First-principles data

Task: estimate the DFT-HSE06 result for orthorhombic Ga₂SbAs in Cmmm, orthorhombic.
Answer: theoretical electronic band gap 0.71 eV
Experiment gives GaAs0.5Sb0.5 (alloy, F-43m) a band gap of 0.81 eV.

Q: What does PET-OMat-S (machine-learned potential) give for the neutral Al vacancy (VAl) (next to 6 Al and 6 Cr) in hexagonal AlCrTiC in P-6m2, hexagonal (32-atom cell, from the pure elements)?
A: The E_f is 2.54 eV.

Task: estimate the DFT-HSE06 result for a (110) film of TiRuRhZn (about 9 Å thick, with Ir for the outermost Rh).
Answer: theoretical electronic band gap 0.00 eV

Q: What does DFT-PBEsol give for MnFe2PdNi2 in P4mm?
A: The C13 is 159.3 GPa, the C33 is 276.7 GPa, the C44 is 118.1 GPa, the maximum atom-resolved spin moment is 3.369 μB, the Hill-averaged Poisson ratio is 0.298 and the v_L (polycrystal) is 5.635 km/s.

Task: estimate the DFT-PBEsol result for tetragonal Nb₂BiYO₈ in I-4, tetragonal.
Answer: conduction-band effective mass 1.64 m_e

Q: What does DFT-r2SCAN give for the neutral S vacancy (VS) (site 3 of 5) in monoclinic Pt₂Sn₂S₇Te in Cm, monoclinic (24-atom cell, from the pure elements)?
A: The E_f is 1.79 eV.

Q: What does DFT-r2SCAN give for the (100) face of orthorhombic Pd₆Pt₂V in Fmmm, orthorhombic (5.8 Å film)?
A: The surface energy per unit area is 1.94 J m⁻².

Q: What does HSE12 give for monoclinic Al₄NiRu₄Ge in Cm, monoclinic?
A: The theoretical electronic band gap is 0.00 eV.